{"formula": "monoclinic MnPTe3", "sg": "C2/m", "xc": "DFT (PBE)", "remark": "doubtful: it includes the strain energy of another functional's geometry", "formation energy per atom [eV/atom]": -0.01}
{"formula": "HfTi2TaO8", "sg": "Cmmm", "xc": "DFT (r2SCAN)", "remark": "doubtful: it includes the strain energy of another functional's geometry", "formation energy per atom [eV/atom]": -3.38}
{"formula": "Zn2PbGeO6", "sg": "R3", "xc": "SevenNet-l3i5 (machine-learned potential)", "formation energy per atom [eV/atom]": -1.25}
{"formula": "hexagonal Li8CrO6", "sg": "P6_3cm", "xc": "PBE+U", "formation energy per atom [eV/atom]": -2.16}
{"formula": "trigonal NbW3SSe7", "sg": "P3m1", "xc": "PBE+D3(BJ)", "formation energy per atom [eV/atom]": -0.66}
{"formula": "K2LiBiCl6", "sg": "P4/mmm", "xc": "PBEsol+D3(BJ)", "formation energy per atom [eV/atom]": -1.72}
{"formula": "rhombohedral HfNb3WC5", "sg": "R3m", "xc": "DFT (PBE)", "remark": "doubtful: it includes the strain energy of another functional's geometry", "formation energy per atom [eV/atom]": -0.53}
{"formula": "BaPb", "sg": "Cmcm", "xc": "PET-OMat-S (machine-learned potential)", "formation energy per atom [eV/atom]": -0.59, "experimental value": "formation enthalpy = -150 kJ/mol"}
{"formula": "BN", "sg": "Fm-3m", "xc": "MS2", "formation energy per atom [eV/atom]": 0.58, "experimental value": "BN (phase not stated): formation enthalpy = -60.7 kcal/mol (powder, 298 K, combustion calorimetry)"}
{"formula": "ThHg2", "sg": "P63/mmc", "xc": "optB88-vdW", "remark": "doubtful: it includes the strain energy of another functional's geometry", "formation energy per atom [eV/atom]": -0.27}
{"formula": "cubic Sr2FeSeO6", "sg": "Fm-3m", "xc": "DFT (PBE)", "remark": "doubtful: it includes the strain energy of another functional's geometry", "formation energy per atom [eV/atom]": -1.73}
{"formula": "rhombohedral MnZn3", "sg": "R-3m", "xc": "DFT (PBE)", "remark": "not the ground state", "formation energy per atom [eV/atom]": 0.09}
{"formula": "Sr2TiNbO6", "sg": "P4/mmm", "xc": "r2SCAN+rVV10", "remark": "doubtful: it includes the strain energy of another functional's geometry", "formation energy per atom [eV/atom]": -3.40}
{"formula": "orthorhombic Hf2TiCN2", "sg": "Imm2", "xc": "PET-OMat-S (machine-learned potential)", "formation energy per atom [eV/atom]": -1.54}
{"formula": "orthorhombic ScMn2O5", "sg": "Cmcm", "xc": "PBE+U", "formation energy per atom [eV/atom]": -2.52}
{"formula": "cubic tungsten trioxide", "xc": "DFT (PBEsol)", "formation energy per atom [eV/atom]": -2.14, "experimental value": "formation enthalpy = -843 kJ/mol, or -2.18 eV/atom (ReO3 type)"}